Q: What does LAK on r²SCAN geometries give for an H atom (of a hydroxyl; nearest O at 0.974 and 2.14 Å; its O has Ga at 1.96 Å (which has 5 O), Ga at 2.02 Å (5 O), Ga at 2.30 Å (5 O)) at interstitial H (charge -1; as a hydroxyl; nearest metals Ga at 2.5 Å, Ga at 2.6 Å, Ga at 2.6 Å, Ga at 2.7 Å and Ga at 2.8 Å) in amorphous Ga-Zn-O with Ga:Zn = 5:1 (remark: such values missed their lab check, which had only other elements; a learned potential made the glass; metals trap two of the electrons, and in HSE06 such forms are almost never as stable as charge +1)?
A: The ²H quadrupolar coupling constant (C_Q) is 0.266 MHz and the asymmetry η_Q of the quadrupole coupling tensor is 0.03.

Task: estimate the LDA result for polar orthorhombic (Pca21) HfO2 with B on 6.25% of the cation sites and compensating vacancies on 1.56% of the O sites (stress-free, one quasi-random Hf30B2O63 cell) (remark: not checked against measurements).
Answer: a-axis lattice parameter 5.167 Å, unit-cell edge b 5.006 Å and c lattice parameter 4.981 Å

Task: estimate the HSE06 on r²SCAN geometries result for an O atom (bonded to 3 In; 3.99 Å from the defect) at interstitial H (charge +1; as a hydroxyl; nearest metals In at 2.3 Å, In at 2.6 Å, Zn at 2.6 Å, In at 2.6 Å and In at 2.8 Å) in amorphous In-Ga-Zn-O (In:Ga:Zn = 4:1:1) (remark: such values missed their lab check; a learned potential made the glass).
Answer: oxygen-17 quadrupolar coupling C_Q 5.49 MHz

Q: What does ωB97M(2)//PBE0-D3(BJ) give for the gas-phase reaction AlMe(OMe)2 → Al(OMe)2 + Me (remark: not checked against measurements)?
A: The reaction enthalpy for bond cleavage at 298 K is 355.4 kJ/mol.

Q: What does CCSD(T)//ωB97X-D3(BJ) give for the gas-phase dissociative electron attachment e⁻ + GaMeBr2 → GaBr2 + CH3⁻ (remark: not checked against measurements)?
A: The thermochemical threshold E_th(0 K) is 3.10 eV.

Q: What does transition-state theory on rev-vdW-DF2//r²SCAN+rVV10 give for the reaction Hf(NEtMe)4 → Hf(NEtMe)3* + NEtMe* (Hf(NEtMe)4 = tetrakis(ethylmethylamido)hafnium) on bare amorphous Al2O3 (1.11 nm² cell, gas at 10 Pa) (remark: this method missed its lab check on sticking probabilities; an unconfirmed saddle; crowded by its periodic images; includes a rearrangement of the surface; one patch of a glass that a learned potential made; the product can fall back, so it assumes a further step that takes 1 s; with estimated vibrations)?
A: The common logarithm of the net per-site reaction rate in s⁻¹ at 150 °C, competition from other reactions ignored is -11.3, the common logarithm of the net per-site reaction rate in s⁻¹ at 250 °C, competition from other reactions ignored is -8.9, the common logarithm of the net per-site reaction rate in s⁻¹ at 350 °C, competition from other reactions ignored is -7.2 and the common logarithm of the net per-site reaction rate in s⁻¹ at 450 °C, competition from other reactions ignored is -6.1.

Task: estimate the r2SCAN result for Si on Al's site at the antiphase boundary on (110) in RhAl [Pm-3m] (with a shift of 1/2[1-11], after sliding sideways from the ideal structure) (remark: not checked against measurements).
Answer: E_seg at the site nearest the fault plane, negative for binding -0.703 eV

Q: What does detailed balance with unit sticking on optB88-vdW//rev-vdW-DF2 give for W(110) with adsorbed AlH2Br (remark: the same calculation in rev-vdW-DF2 missed its lab check on binding energies; some starts fell apart, so it may be short-lived)?
A: The log10 of the desorption rate constant in s⁻¹ at 200 °C is -17.5, the log10 of the desorption rate constant in s⁻¹ at 300 °C is -11.5 and the log10 of the desorption rate constant in s⁻¹ at 400 °C is -7.4.

Task: estimate the transition-state theory on r²SCAN+rVV10 result for the reaction Ru(EtCp)2 → C14H17Ru* + H* (by C-H scission, on the surface's metal atoms; Ru(EtCp)2 = bis(ethylcyclopentadienyl)ruthenium) at a full inhibitor layer of butanal (bound by butanal → C4H7O* + ½ H2; 5.6 per nm²) on bare TiN(100) (1.78 nm² cell, gas at 10 Pa) (remark: not checked against measurements; a higher saddle may lie on the way; an unconfirmed saddle; assumes that the H is carried off; with estimated vibrations).
Answer: common logarithm of the net per-site reaction rate in s⁻¹ at 150 °C, competition from other reactions ignored -28.3, common logarithm of the net per-site reaction rate in s⁻¹ at 250 °C, competition from other reactions ignored -23.1 and common logarithm of the net per-site reaction rate in s⁻¹ at 350 °C, competition from other reactions ignored -19.5

Q: What does r2SCAN give for low-density a-InGaZnO4 (4.75 g/cm³) with interstitial H (charge +1, as a hydroxyl whose O is bonded to In at 2.18 Å, In at 2.26 Å, In at 2.28 Å, with the next O 1.68 Å from H) (remark: a learned potential made the glass; this method's wavenumbers just missed their lab check)?
A: The harmonic O–H bond-stretching wavenumber is 3038 cm⁻¹, the O-H bond length is 0.999 Å and the Bader charge on H is 0.61 e.

Task: estimate the PBE0-D3(BJ)//ωB97X-D3(BJ) result for the gas-phase dissociative electron attachment e⁻ + BHMe → BH + CH3⁻ (remark: not checked against measurements).
Answer: thermochemical threshold E_th(0 K) 3.96 eV

Q: What does r2SCAN give for Sr3In11 [Immm] (r2SCAN structure, axes a < b < c)?
A: The Sharvin conductance per unit area through the (111) plane is 0.369 ×10¹⁵ S/m².

Q: What does transition-state theory on r²SCAN+rVV10 give for the reaction [C2H3O2]* + Ru(tmm)(CO)3 → [C2H3O2]Ru(tmm)(CO)2* + CO (Ru(tmm)(CO)3 = tricarbonyl(trimethylenemethane)ruthenium) at a full inhibitor layer of acetic acid (bound by AcOH + OH* → C2H3O2* + H2O; 5.7 per nm²), less one molecule per cell, on wurtzite CoO(0001) with 5.7 bridging OH per nm² (a model of cobalt's native oxide) (1.40 nm² cell, gas at 10 Pa) (remark: not checked against measurements; an unconfirmed saddle; with estimated vibrations)?
A: The log10 of the prefactor of the reaction from the adsorbed state in s⁻¹ at 250 °C is 12.4 and the log10[k(250 °C)/s⁻¹] for the adsorbed precursor state reacting is -14.9.

Task: estimate the RPBE-D3//r²SCAN+rVV10 result for H2 adsorbed at the bare (101) facet of anatase-phase TiO2 (coverage 0.86 per nm², intact).
Answer: adsorption energy, defined as E(adsorbate/surface) − E(surface) − E(free adsorbate) -0.14 eV

Q: What does RPBE//rev-vdW-DF2 give for the reaction SiH3SiH* → SiH3* + SiH* on Si-terminated C49-TiSi2(021) (axes a < c < b) (remark: not checked against measurements)?
A: The reaction energy with each species adsorbed separately is -0.71 eV.

Task: estimate the HSE06 result for an O vacancy with added NH near the a-SiO2/a-InGaZnO4 interface (1.3 Å into the amorphous InGaZnO4 from interface 1) (remark: one site in one model; the glass itself may hold the carrier; the passivant doesn't stay bonded at the defect; includes a wider rearrangement of the stack; an unsure charge correction; this method missed its lab check).
Answer: ε(+4/+3) − E_VBM, a-InGaZnO4 0.48 eV